Task: estimate the PBE0-D3(BJ) result for gaseous SnF4(CO).
Answer: magnitude of the dipole moment 2.84 D, HOMO energy, E_HOMO -11.68 eV, theoretical H-L gap 8.76 eV, ZPE 39.2 kJ/mol, absolute entropy at 298 K (standard state) 401 J/(mol K) and ω of the strongest IR band (harmonic) 670 cm⁻¹

Task: estimate the scalar-relativistic r²SCAN result for an isolated pair of neutral B and Hf atoms (lowest electronic state found, positive if the Hf end is positive).
Answer: μ(R = 1.6 Å) 2.53 D and μ(R = 1.8 Å) 3.97 D

Task: estimate the ωB97M-V without VV10//ωB97X-D3(BJ) result for gaseous GeCl3(NiPr2) (name: trichloro(diisopropylamino)germane).
Answer: net dipole moment 3.19 D

Q: What does rev-vdW-DF2 give for gaseous Zn(acac)2(py) (from the crystal with space group P21/c, 4 formula units per primitive cell)?
A: The permanent electric dipole moment (μ) is 3.82 D, the average Zn-O bond distance is 2.036 Å and the average Zn-N bond distance is 2.100 Å.

Q: What does PBE0-D3(BJ) give for gaseous TaBr4?
A: The magnitude of the dipole moment is 0.00 D, the HOMO energy, E_HOMO is -5.66 eV, the theoretical H-L gap is 2.41 eV, the ZPE is 8.4 kJ/mol, the absolute entropy at 298 K (standard state) is 417 J/(mol K) and the ω of the strongest IR band (harmonic) is 284 cm⁻¹.

Q: What does ωB97M-V without VV10//ωB97X-D3(BJ) give for gaseous PMe2(NHMe) (name: dimethyl(methylamino)phosphine)?
A: The net dipole moment is 1.47 D.

Q: What does ωB97M-V without VV10//ωB97X-D3(BJ) give for gaseous RuI4 (name: ruthenium tetraiodide)?
A: The net dipole moment is 0.00 D.

Task: estimate the scalar-relativistic r²SCAN result for the Rh–Tl pair (neutral atoms, isolated) (lowest state identified, negative values mean the thallium end is negative).
Answer: μ(R = 0.9 Å) 1.58 D, μ(R = 1 Å) -1.12 D, μ(R = 1.1 Å) -1.16 D, μ(R = 1.2 Å) -0.83 D, μ(R = 1.3 Å) 0.89 D and μ(R = 1.4 Å) 0.68 D

Q: What does scalar-relativistic r²SCAN give for the Li–Ba pair (neutral atoms, isolated) (lowest state identified, negative values mean the barium end is negative)?
A: The μ(R = 1.4 Å) is 4.05 D, the μ(R = 1.5 Å) is 4.06 D, the μ(R = 1.6 Å) is 3.98 D, the μ(R = 1.8 Å) is 3.67 D, the μ(R = 2 Å) is 3.38 D and the μ(R = 2.2 Å) is 3.31 D.

Task: estimate the PBE0-D3(BJ) result for gaseous [LiH]2.
Answer: magnitude of the dipole moment 0.00 D, HOMO energy, E_HOMO -5.81 eV, theoretical H-L gap 5.36 eV, ZPE 31.4 kJ/mol, absolute entropy at 298 K (standard state) 216 J/(mol K) and ω of the strongest IR band (harmonic) 979 cm⁻¹

Q: What does ωB97M-V without VV10//ωB97X-D3(BJ) give for gaseous RuF (name: ruthenium monofluoride)?
A: The net dipole moment is 4.83 D.

Q: What does scalar-relativistic r²SCAN give for the Ba–W pair (neutral atoms, isolated) (lowest state identified, negative values mean the tungsten end is negative)?
A: The μ(R = 2.6 Å) is -6.43 D.

Task: estimate the PBE0-D3(BJ) result for gaseous Al(tfac)3 (tfac: trifluoroacetylacetonato).
Answer: magnitude of the dipole moment 3.73 D, HOMO energy, E_HOMO -7.40 eV, theoretical H-L gap 5.07 eV, ZPE 718.7 kJ/mol, absolute entropy at 298 K (standard state) 818 J/(mol K) and ω of the strongest IR band (harmonic) 1688 cm⁻¹

Task: estimate the ωB97M-V without VV10//ωB97X-D3(BJ) result for gaseous AlMe(NEtMe) (name: (ethylmethylamido)(methyl)aluminium).
Answer: net dipole moment 0.52 D

Task: estimate the scalar-relativistic r²SCAN result for the He–S pair (neutral atoms, isolated) (lowest state identified, negative values mean the sulfur end is negative).
Answer: μ(R = 0.6 Å) -0.95 D, μ(R = 0.7 Å) -1.11 D, μ(R = 0.8 Å) -1.24 D, μ(R = 0.9 Å) -1.34 D, μ(R = 1 Å) -1.39 D and μ(R = 1.1 Å) -1.40 D

Q: What does PBE0-D3(BJ) give for gaseous GaMe2(OPh)?
A: The magnitude of the dipole moment is 2.51 D, the HOMO energy, E_HOMO is -6.22 eV, the theoretical H-L gap is 5.55 eV, the ZPE is 437.0 kJ/mol, the absolute entropy at 298 K (standard state) is 460 J/(mol K) and the ω of the strongest IR band (harmonic) is 1310 cm⁻¹.

Task: estimate the ωB97M-V without VV10//ωB97X-D3(BJ) result for gaseous InMe(NHMe) (name: methyl(methylamido)indium).
Answer: net dipole moment 0.18 D

Q: What does scalar-relativistic r²SCAN give for the Be–Hf pair (neutral atoms, isolated) (lowest state identified, negative values mean the hafnium end is negative)?
A: The μ(R = 0.45 Å) is 0.78 D, the μ(R = 0.5 Å) is 1.00 D, the μ(R = 0.6 Å) is 1.60 D, the μ(R = 0.7 Å) is 2.26 D, the μ(R = 0.8 Å) is 2.79 D and the μ(R = 0.9 Å) is 3.15 D.

Q: What does PBE0-D3(BJ) give for gaseous Fe(vtms)(CO)4 (vtms: vinyltrimethylsilane)?
A: The magnitude of the dipole moment is 1.68 D, the HOMO energy, E_HOMO is -6.78 eV, the theoretical H-L gap is 5.67 eV, the ZPE is 501.6 kJ/mol, the absolute entropy at 298 K (standard state) is 590 J/(mol K) and the ω of the strongest IR band (harmonic) is 2115 cm⁻¹.

Q: What does ωB97M-V without VV10//ωB97X-D3(BJ) give for gaseous IrCl2Br2 (name: dibromodichloroiridium) (remark: a ground state's spin is unsure)?
A: The net dipole moment is 0.10 D.

Task: estimate the scalar-relativistic r²SCAN result for the Ne–I pair (neutral atoms, isolated) (lowest state identified, negative values mean the iodine end is negative).
Answer: μ(R = 1.8 Å) -2.42 D, μ(R = 2 Å) -1.77 D, μ(R = 2.2 Å) -1.22 D, μ(R = 2.4 Å) -0.81 D, μ(R = 2.6 Å) -0.53 D and μ(R = 2.8 Å) -0.33 D

Q: What does PBE0-D3(BJ) give for gaseous AlF(OH)2?
A: The magnitude of the dipole moment is 1.88 D, the HOMO energy, E_HOMO is -9.44 eV, the theoretical H-L gap is 8.30 eV, the ZPE is 79.4 kJ/mol, the absolute entropy at 298 K (standard state) is 306 J/(mol K) and the ω of the strongest IR band (harmonic) is 331 cm⁻¹.

Q: What does rev-vdW-DF2 give for gaseous Ni(tmeda)(acac)2 (from the crystal with space group Pc, 2 formula units per primitive cell)?
A: The permanent electric dipole moment (μ) is 2.55 D, the average Ni-O bond distance is 2.016 Å and the average Ni-N bond distance is 2.180 Å.

Task: estimate the PBE0-D3(BJ) result for gaseous Zr(NMe2)3(OtBu).
Answer: magnitude of the dipole moment 0.48 D, HOMO energy, E_HOMO -5.86 eV, theoretical H-L gap 5.53 eV, ZPE 967.5 kJ/mol, absolute entropy at 298 K (standard state) 673 J/(mol K) and ω of the strongest IR band (harmonic) 2962 cm⁻¹

Q: What does scalar-relativistic r²SCAN give for the F–Ga pair (neutral atoms, isolated) (lowest state identified, negative values mean the gallium end is negative)?
A: The μ(R = 0.15 Å) is -4.58 D, the μ(R = 0.2 Å) is -4.04 D, the μ(R = 0.25 Å) is -3.33 D, the μ(R = 0.3 Å) is 0.50 D, the μ(R = 0.35 Å) is 1.74 D and the μ(R = 0.4 Å) is 2.41 D.

Q: What does ωB97M-V without VV10//ωB97X-D3(BJ) give for gaseous B(O)Me (name: methyloxoboron)?
A: The net dipole moment is 3.75 D.

Q: What does ωB97X-D3(BJ) give for gaseous CoH(OH)(CO)2(NO) (remark: spin-contaminated)?
A: The net dipole moment is 2.45 D.

Task: estimate the PBE0-D3(BJ) result for gaseous AlH2(OH).
Answer: magnitude of the dipole moment 1.20 D, HOMO energy, E_HOMO -8.39 eV, theoretical H-L gap 7.33 eV, ZPE 69.9 kJ/mol, absolute entropy at 298 K (standard state) 253 J/(mol K) and ω of the strongest IR band (harmonic) 617 cm⁻¹

Q: What does scalar-relativistic r²SCAN give for an isolated pair of neutral Ne and Zn atoms (lowest electronic state found, positive if the Zn end is positive)?
A: The μ(R = 1 Å) is -4.48 D, the μ(R = 1.1 Å) is -4.42 D, the μ(R = 1.2 Å) is -4.22 D, the μ(R = 1.3 Å) is -3.95 D, the μ(R = 1.4 Å) is -3.66 D and the μ(R = 1.5 Å) is -3.35 D.

Q: What does PBE0-D3(BJ) give for gaseous GaH3(py) (py: pyridine)?
A: The magnitude of the dipole moment is 6.55 D, the HOMO energy, E_HOMO is -7.21 eV, the theoretical H-L gap is 5.27 eV, the ZPE is 293.0 kJ/mol, the absolute entropy at 298 K (standard state) is 368 J/(mol K) and the ω of the strongest IR band (harmonic) is 1909 cm⁻¹.

Q: What does ωB97M-V without VV10//ωB97X-D3(BJ) give for gaseous AsO2(OH) (name: hydroxodioxoarsenic)?
A: The net dipole moment is 2.78 D.

Task: estimate the PBE0-D3(BJ) result for gaseous TeMe(NCO).
Answer: magnitude of the dipole moment 3.48 D, HOMO energy, E_HOMO -6.19 eV, theoretical H-L gap 4.28 eV, ZPE 130.3 kJ/mol, absolute entropy at 298 K (standard state) 351 J/(mol K) and ω of the strongest IR band (harmonic) 2340 cm⁻¹